GGA-PBEsol run on Zr2CaBaO6 [Imm2] finished: D_calc = 5.473 g cm⁻³, mean nearest-neighbor separation = 2.169 angstrom, lattice constant a = 5.852 angstrom, b-axis length = 8.144 angstrom, lattice parameter c = 5.804 angstrom, average of the 6 shortest interatomic distances from the Zr site = 2.099 angstrom